Simulation summary

Within r2SCAN meta-GGA, HfNb3B4 (hafnium niobium boride) (space group Pmm2) is found to have a N_5d(EF) of Hf in states/(eV·Hf atom) of 0.29, a N_4d(EF) of Nb in states/(eV·Nb atom) of 0.44 and a N_2p(EF) of B in states/(eV·B atom) of 0.047.
Within r2SCAN meta-GGA, MgPt (space group P4/mmm) is found to have a L* (CIELAB colour) of 83, a CIELAB a* (+ red, − green) of 1, a b* coordinate in CIELAB colour space of 1 and a colour coordinate C* (CIELAB) of 2.
YTaN2 (yttrium tantalum nitride) (space group R-3m) was studied in r2SCAN meta-GGA, where its average QTAIM atomic volume of Y equals 12.5 Å3, its average QTAIM atomic volume of Ta equals 11.5 Å3 and its average QTAIM atomic volume of N equals 12.3 Å3.
CaCl2F2 (space group C2/m) was studied in r2SCAN+rVV10, where its mh* along b equals 0.97 m_e.
Within r2SCAN meta-GGA, NbPdPtAl (space group P4mm) is found to have a Pd quadrupolar coupling constant CQ (absolute value) of 40.1 MHz, a highest Pd NQR frequency of 12.0 MHz, a Vzz at the Al nucleus of -0.15 ×10²¹ V/m², an EFG asymmetry parameter η at the Al site of 0.00, an Al quadrupolar coupling constant CQ (absolute value) of 0.541 MHz and a highest Al NQR frequency of 0.162 MHz.
Zr3Ir2AuAl3 intermetallic (space group P-62m) was studied in r2SCAN meta-GGA, where its N_4d(EF) of Zr in states/(eV·Zr atom) equals 0.39, its N_5d(EF) of Ir in states/(eV·Ir atom) equals 0.38, its N_5d(EF) of Au in states/(eV·Au atom) equals 0.042 and its N_3p(EF) of Al in states/(eV·Al atom) equals 0.21.
NiCrY2Si2C (space group Cm) was studied in r2SCAN meta-GGA, where its bulk elastic modulus equals 125 GPa.
CsZnF3 (cesium zinc fluoride) (space group P63/mmc) was studied in r2SCAN meta-GGA, where its m*_DOS (electrons) equals 0.51 m_e, its effective density of states in the conduction band at room temperature equals 9.1e+18 cm^-3, its CB1–CB2 separation equals 2.69 eV, its hole effective mass equals 8.3 m_e, its DOS effective mass m*_DOS (holes) equals 14 m_e and its valence band effective density of states Nv at room temperature equals 1.3e+21 cm^-3.
Ti3Pd12Zn intermetallic (space group P4/mmm) was studied in r2SCAN meta-GGA, where its DOS(EF) equals 0.44 per eV per atom.
Pu2Pd2In intermetallic (space group P4/mbm) was studied in r2SCAN meta-GGA, where its average QTAIM atomic volume of Pu equals 21.9 Å3, its average QTAIM atomic volume of Pd equals 22.5 Å3 and its average QTAIM atomic volume of In equals 25.8 Å3.
Within r2SCAN+rVV10, C10H11N3O2S (space group Cc) is found to have a Vzz at the S nucleus of -25.2 ×10²¹ V/m², an EFG asymmetry parameter η at the S site of 0.64, a S quadrupolar coupling constant CQ (absolute value) of 42.2 MHz and a highest S NQR frequency of 22.5 MHz.
Mg2CaSr3Ba2Si4O16 (space group P3m1) was studied in r2SCAN meta-GGA, where its ∂Eg/∂p equals 61.3 meV/GPa, its computed band gap volume deformation potential equals -6.80 eV and its B equals 111 GPa.
Ba2ZnSi3 (space group Fmmm) was studied in r2SCAN meta-GGA, where its computed bandgap equals 0.00 eV.
Within r2SCAN meta-GGA, Ba2AgSi3 (barium silver silicide) (space group Fmmm) is found to have an average QTAIM atomic volume of Ba of 27.9 Å3, an average QTAIM atomic volume of Ag of 26.1 Å3 and an average QTAIM atomic volume of Si of 26.0 Å3.
Within r2SCAN meta-GGA, HfZr2Zn2 intermetallic (space group P4/mbm) is found to have a cohesive energy including spin-orbit coupling of 4.21 eV/atom.
Mo2Rh5Pt2 intermetallic (space group C2/m) was studied in r2SCAN meta-GGA, where its computed Eg^SOC equals 0.00 eV.
UAsTe (space group I4/mmm) was studied in r2SCAN meta-GGA, where its centre of gravity of the occupied As 4p states with respect to the Fermi energy equals -3.01 eV, its Te 5s electron count per atom (filled states) equals 1.6, its centre of gravity of the occupied Te 5s states with respect to the Fermi energy equals -11.16 eV, its Te 5p electron count per atom (filled states) equals 4.2 and its centre of gravity of the occupied Te 5p states with respect to the Fermi energy equals -2.82 eV.
C6H3ClN2O4 (space group P21/c) was studied in r2SCAN+rVV10, where its N 2p electron count per atom (filled states) equals 1.9, its mean energy of the filled nitrogen 2p states measured from the valence band edge equals -7.69 eV, its Cl 3p electron count per atom (filled states) equals 5.0 and its mean energy of the filled chlorine 3p states measured from the valence band edge equals -2.51 eV.
YMnAl intermetallic (space group Imma) was studied in r2SCAN meta-GGA, where its L* (CIELAB colour) equals 77, its CIELAB a* (+ red, − green) equals 4, its b* coordinate in CIELAB colour space equals 4 and its colour coordinate C* (CIELAB) equals 6.
Ba4Mn3TiO12 (barium manganese titanium oxide) (space group R-3m) was studied in r2SCAN+U shifted to the HSE06 gap, where its real part of the refractive index at 589 nm with the electric field perpendicular to c equals 2.34 and its index of refraction along c at a wavelength of 589 nm equals 2.46.
TlCe2S6 (thallium cerium sulfide) (space group Immm) was studied in r2SCAN+rVV10, where its magnetic polarization J equals 0.052 T and its spin polarization at the Fermi level equals 100 %.
CaPu2Cl8 (calcium plutonium chloride) (space group C2/m) was studied in r2SCAN+rVV10, where its m*_DOS (electrons) equals 33 m_e, its effective density of states in the conduction band at room temperature equals 4.7e+21 cm^-3, its energy of the next same-spin conduction band above the lowest conduction band equals 0.00 eV, its DOS effective mass m*_DOS (holes) equals 27 m_e, its valence band effective density of states Nv at room temperature equals 3.6e+21 cm^-3 and its energy separation to the next valence band of the same spin equals 0.00 eV.
Within r2SCAN meta-GGA, EuBeH4 (europium beryllium hydride) (space group Pnma) is found to have an opposite-spin valence band edge below the VBM of 3.28 eV and a conduction band edge splitting ΔEc between spin channels of 0.28 eV.
Within r2SCAN meta-GGA, CeMg2Ni9 intermetallic (space group R-3m) is found to have an average QTAIM atomic volume of Ce of 17.8 Å3, an average QTAIM atomic volume of Mg of 5.7 Å3 and an average QTAIM atomic volume of Ni of 14.2 Å3.